Calculated properties

## In4Al3As7 (Imm2), Ge substituting for As (next to 3 Al and 1 In), 1 in 14
r2SCAN meta-GGA results
computed largest spacing between adjacent energy levels near the Fermi level: 0.723 eV
computed E$_{gap}$ (HOMO-LUMO): 0.000 eV

## tetragonal Cl$_{2}$CsF$_{2}$K (I4mm), neutral missing Cl atom (5-fold site), simulation box of 30 atoms
DFT (PBEsol) results
computed largest spacing between adjacent energy levels near the Fermi level: 1.911 eV
computed E$_{gap}$ (HOMO-LUMO): 1.147 eV

## orthorhombic CaIn$_{2}$Te$_{4}$ (Cccm), substitutional Br on the Te site (site 2 of 2), 1 of 16 replaced
HSE06 hybrid DFT results
computed largest spacing between adjacent energy levels near the Fermi level: 1.035 eV
computed E$_{gap}$ (HOMO-LUMO): 0.000 eV

## ZnBi2F8 (C2/m), Cl substituting for F (next to 1 Bi and 1 Zn), 1 in 32
HSE06 hybrid DFT results
computed largest spacing between adjacent energy levels near the Fermi level: 5.882 eV
computed E$_{gap}$ (HOMO-LUMO): 5.882 eV

## chalcopyrite CdGeP2 (I-42d), Ag substituting for Ge, 1 in 8
HSE06 hybrid DFT results
computed largest spacing between adjacent energy levels near the Fermi level: 1.165 eV
computed E$_{gap}$ (HOMO-LUMO): 0.000 eV
experiment: undoped CdGeP2 (chalcopyrite, I-42d): band gap = 1.8 eV (298 K)

## triclinic I$_{6}$Mg$_{2}$V (P-1), substitutional S on the I site (next to 3 Mg), 1 of 24 replaced
DSH results
remark: doubtful
computed largest spacing between adjacent energy levels near the Fermi level: 2.645 eV
computed E$_{gap}$ (HOMO-LUMO): 2.645 eV

## Sr2NbN3 (C2/c)
DFT-LDA results
computed largest spacing between adjacent energy levels near the Fermi level: 2.310 eV
computed E$_{gap}$ (HOMO-LUMO): 2.310 eV

## tetragonal Cd$_{3}$MgTe$_{4}$ (I-42m), neutral missing Te atom, simulation box of 32 atoms
r2SCAN+rVV10 results
computed largest spacing between adjacent energy levels near the Fermi level: 1.203 eV
computed E$_{gap}$ (HOMO-LUMO): 1.203 eV

## CdI2-type NiO$_{2}$, substitutional Zr on the Ni site, 1 of 9 replaced
rVV10 results
computed largest spacing between adjacent energy levels near the Fermi level: 0.290 eV
computed E$_{gap}$ (HOMO-LUMO): 0.290 eV

## orthorhombic CuRb$_{2}$S$_{4}$V (Fddd)
HISS results
computed largest spacing between adjacent energy levels near the Fermi level: 2.778 eV
computed E$_{gap}$ (HOMO-LUMO): 2.778 eV

## Te2O3F2 (P-1), Se substituting for O (site 3 of 3), 1 in 12
HSE06+D3 results
computed largest spacing between adjacent energy levels near the Fermi level: 3.778 eV
computed E$_{gap}$ (HOMO-LUMO): 3.778 eV

## tetragonal O$_{5}$PbSr$_{4}$ (I4), neutral Pb on the Sr site, simulation box of 30 atoms
HSE06 hybrid DFT results
computed largest spacing between adjacent energy levels near the Fermi level: 3.563 eV
computed E$_{gap}$ (HOMO-LUMO): 3.563 eV

## monoclinic CaO$_{5}$Se$_{2}$ (C2/c)
HSE06 hybrid DFT results
computed largest spacing between adjacent energy levels near the Fermi level: 5.064 eV
computed E$_{gap}$ (HOMO-LUMO): 5.064 eV

## chalcopyrite As$_{2}$SiZn, substitutional Be on the Si site, 1 of 8 replaced
BEEF-vdW results
computed largest spacing between adjacent energy levels near the Fermi level: 1.230 eV
computed E$_{gap}$ (HOMO-LUMO): 0.000 eV
experiment: undoped As2SiZn (chalcopyrite, I-42d): band gap = 1.7 eV (298 K)

## RbSr2BiO5 (Immm), S substituting for O (6-fold site), 1 in 20
SOGGA results
computed largest spacing between adjacent energy levels near the Fermi level: 1.236 eV
computed E$_{gap}$ (HOMO-LUMO): 1.236 eV

## monoclinic AgO$_{2}$Pd (C2/m)
TPSSh results
computed largest spacing between adjacent energy levels near the Fermi level: 0.973 eV
computed E$_{gap}$ (HOMO-LUMO): 0.973 eV